Computed values

According to ωB97M-V//r2SCAN+rVV10, the reaction [C4H10O3P]H* + Ru(EtCp)2 → [C4H10O3P]Ru(EtCp)* + EtCpH (Ru(EtCp)2 = bis(ethylcyclopentadienyl)ruthenium) at a full inhibitor layer of butylphosphonic acid (bound by BuPO3H2 + OH* → PC4H10O3* + H2O; 3.3 per nm²) on amorphous HfO2 with 6.7 OH per nm² (1.19 nm² cell) (remark: not checked against measurements; one patch of a glass that a learned potential made) has a reaction energy from the separated reactants to the adsorbed products of 0.87 eV and a reaction energy including product desorption, relative to the separated reactants of 1.69 eV.
According to RPBE//rev-vdW-DF2, the reaction CCCC* → 2 C2* on Ni-terminated δ-Ni2Si(100) (axes b < a < c) (remark: not checked against measurements) has a reaction energy with each species adsorbed separately of -0.18 eV.
According to a mean-field microkinetic model on optB88-vdW//rev-vdW-DF2 (worse than guessing on published processes), thermal ALD of Mo on Mo(110) from MoO2F2, then CH3CH2OH (doses: 10 Pa for 2 s then 100 Pa for 10 s, with 5 s purges) (remark: this model missed its lab check; saturation is unsure, as dense layers rebuild the surface; no growth of Mo, with solid MoO2 favoured; that may be false, as this functional puts deposition too far uphill) has a net GPC (Mo, 300 °C) of 0.00 atoms/nm² and a net GPC (Mo, 400 °C) of 0.00 atoms/nm².
At the LAK + defect scattering theory level, the point defect V_Al in monoclinic AuAl in No. 11 (the 2e Al site whose nearest neighbor is Au at 2.59 Å, cell with β = 92°) (remark: not checked against measurements) shows an isotropic average of the dilute-limit defect resistivity per at.% of 12.9 μΩ cm per at.%.
At the HSE level, oxygen-deficient, aluminum-doped ZrO₂ in the tetragonal P42/nmc structure (compensating vacancies on 3.12% of O sites, dopants on 12.5% of cation sites and filling one by one the adjacent cation layers stacked along b of the polar cell) (stress-free, Zr28Al4O62 cell) (remark: not checked against measurements) shows a theoretical electronic band gap (counting any defect levels) of 5.54 eV.
According to CCSD(T)//ωB97X-D3(BJ), the gas-phase dissociative electron attachment e⁻ + SiFClI → SiClI + F⁻ (remark: not checked against measurements) has a thermodynamic energy threshold E_thr at 0 K of 1.33 eV.
According to HSE, an O vacancy near the interface of the (001) face of monoclinic HfO₂ on amorphous SiO₂ (5.9 Å into the monoclinic HfO2 from interface 2, at a site bonded to 3 Hf) (remark: one site in one model) has a total spin magnetic moment (q = +1) of 1 μ_B, a shortest Hf···Hf separation across the vacancy, charge state +1 of 3.45 angstrom and a largest Hirshfeld-projected spin on any one atom, an Hf atom, charge state +1 of 0.28 μ_B.
At the rev-vdW-DF2//r2SCAN+rVV10 level, the reaction Si2H6(g) + H* → SiH3* + SiH4(g) (exchange with a surface group; the molecule's Si atom gives one of its own H atoms to the leaving group, and takes the surface's) at a surface Ge atom on H-covered Ge(110) (1.36 nm² cell) (remark: not checked against measurements) shows a pre-reaction adsorption energy, negative when bound of -0.24 eV, an E_rxn (separated products vs. separated reactants) of -0.36 eV, a reaction energy ΔE, separated reactants → adsorbed products (before desorption) of -0.52 eV and a product desorption energy of 0.16 eV.
At the RPBE//r2SCAN+rVV10 level, the reaction MoO2(acac)2 → C10H13MoO6* + H* (by C-H scission; MoO2(acac)2 = bis(acetylacetonato)dioxomolybdenum) on pristine W(110) (1.48 nm² cell) (remark: not checked against measurements; other bonds change too) shows a reaction energy from the separated reactants to the adsorbed products of -2.96 eV.
At the ωB97M-V//ωB97X-D3(BJ) level, F⁺ elimination from CoF₃⁺ in vacuum to yield CoF₂ (remark: not checked against measurements; a ground state's spin is unsure) shows a dissociation energy (T = 0 K) of 7.00 eV.
According to RPBE//rev-vdW-DF2, the reaction Al(CH3CH(CH2)CH3)2* + IrCl(CO)3* → Al(CH3CH(CH2)CH3)2Cl* + Ir(CO)3* on Al/Ir-terminated IrAl(110) (remark: this method puts whole depositions too far uphill; an adsorbate has partly split) has a reaction energy with each species adsorbed separately of -0.80 eV.
At the optB88-vdW//r2SCAN+rVV10 level, the reaction Si-H* + Ru(cymene)(chd) → Si-Ru(cymene)(chd·H)* (Ru(cymene)(chd) = (1,3-cyclohexadiene)(p-cymene)ruthenium) on dimerized Si(100)-(2×1) surface saturated with one H atom per dimer atom (1.18 nm² cell) (remark: r2SCAN+rVV10 missed its lab check on barriers; a lower path may exist; crowded by its periodic images; the saddle covers only part of the step) shows a ΔE‡ (from the adsorbed state) of 1.38 eV.